Calculated properties

Formula; Space group; Theory; Remark; Relative energy (diamond lattice taken as zero) [meV atom⁻¹]
cubic Sn (tin); Ia3̄, cubic; LDA (VWN); doubtful: it includes the strain energy of another functional's geometry; 60.67